{"compound": "V2SiN2S2", "space_group": "#187", "system": "(11-20) surface plane, slab thickness = 6.0 Å", "method": "r2SCAN", "surface energy [J/m²]": 1.54}
{"compound": "LaAuAs", "space_group": "#194", "system": "(11-20) surface plane, slab thickness = 8.8 Å", "method": "N12", "remark": "doubtful: it includes the strain energy of another functional's geometry", "surface energy [J/m²]": 0.80}
{"compound": "Mn3Pt", "space_group": "Pm-3m", "system": "(111) surface, 6.2 Å film", "method": "HSE06", "remark": "doubtful: it includes the strain energy of another functional's geometry", "surface energy [J/m²]": 0.90}
{"compound": "Ba2NbN3", "space_group": "#15", "system": "(001) surface plane, slab thickness = 6.6 Å", "method": "PET-MAD-S 1.6 (machine-learned potential)", "surface energy [J/m²]": 0.80}
{"compound": "Pd3InSn", "space_group": "#12", "system": "(100) surface plane, slab thickness = 14.6 Å", "method": "SevenNet-0 (machine-learned potential)", "surface energy [J/m²]": 0.71}
{"compound": "PbSnSTe", "space_group": "#8", "system": "(010) surface plane, slab thickness = 8.6 Å", "method": "r2SCAN+rVV10", "surface energy [J/m²]": 0.36}
{"compound": "Y2CF2", "space_group": "#164", "system": "(11-20) surface plane, slab thickness = 5.4 Å", "method": "PET-MAD-S 1.6+D3(BJ) (machine-learned potential)", "surface energy [J/m²]": 1.88}
{"compound": "SrPdZnGa2", "space_group": "I-4m2", "system": "(100) surface, 8.7 Å film", "method": "HSE06", "remark": "doubtful: it includes the strain energy of another functional's geometry", "surface energy [J/m²]": 0.89}
{"compound": "Hf3Si", "space_group": "#82", "system": "(110) surface plane, slab thickness = 7.6 Å", "method": "HSE06", "remark": "doubtful: it includes the strain energy of another functional's geometry", "surface energy [J/m²]": 2.05}
{"compound": "CrTiSiN", "space_group": "#160", "system": "(11-20) surface plane, slab thickness = 4.3 Å", "method": "r2SCAN", "surface energy [J/m²]": 1.73}
{"compound": "CdInPSe", "space_group": "R3m", "system": "(11-20) surface, 6.3 Å film", "method": "vdW-DF", "remark": "doubtful: it includes the strain energy of another functional's geometry", "surface energy [J/m²]": 0.51}
{"compound": "Y6GaSn2", "space_group": "#189", "system": "(10-10) surface plane, slab thickness = 7.1 Å", "method": "r2SCAN+SOC", "remark": "doubtful: it includes the strain energy of another functional's geometry", "surface energy [J/m²]": 1.08}